DFT-PBEsol predicts that the homoepitaxial Al adatom on fcc Al(100) (ideal bulk-truncated surface) (remark: the same calculation in r2SCAN missed its lab check) has a migration energy barrier of 0.28 eV and an activation energy of diffusion, formation plus migration of 0.79 eV.

DFT-HSE06 gives interstitial P diffusion in alpha-Al2O3 (R-3c) (path: the lowest for long-range travel, charge -1) (remark: not checked against measurements) a migration energy barrier of 1.19 eV.

DFT-r2SCAN gives the Ru adatom on hcp Ru(10-12) (ideal cut, lowest-energy termination) (remark: this method missed its lab check; uses lower magnetic states in which it wasn't relaxed) a hopping barrier along [010] of 0.93 eV, an E_f + E_m for diffusion parallel to [010] of 1.24 eV, a migration energy perpendicular to [010] of 1.87 eV and a total diffusion barrier perpendicular to [010] (formation energy plus migration barrier) of 2.18 eV.

optB86b-vdW on r2SCAN geometries predicts that Re vacancy diffusion in Re (P6_3/mmc) (diffusion of a constituent element) (remark: not checked against measurements) has a migration barrier in all three dimensions of 1.71 eV.

optB86b-vdW on r2SCAN geometries predicts that vacancy-assisted Zn migration in NiSi (Pnma) (Si sublattice, paired with V_Si, lattice parameters b < a < c) (remark: not checked against measurements; activation energies built on it missed their lab check) has an activation energy for migration in the [010] direction of 1.32 eV, an upper bound on the barrier to 3D long-range migration, E_m of 1.54 eV and a peak energy of the highest impurity–vacancy exchange step, measured from the most strongly bound impurity–vacancy pair of 0.54 eV.

HSE06 on r2SCAN geometries predicts that Ag migration by the interstitial mechanism in TiC (Fm-3m) (remark: not checked against measurements; a hybrid on so coarse a k-mesh is unreliable in a metal) has a migration barrier in all three dimensions of 4.03 eV.

RPBE gives diffusion of the Co vacancy in bulk B20 CoSi (remark: the same calculation in r2SCAN missed its lab check; the saddle's electronic state is unsure) an activation energy for migration of 3.02 eV.

DFT-HSE06 predicts that F migration by the interstitial mechanism in diamond-cubic Ge (Fd-3m) (path: the lowest for long-range travel, charge -1) has a migration energy barrier of 0.66 eV.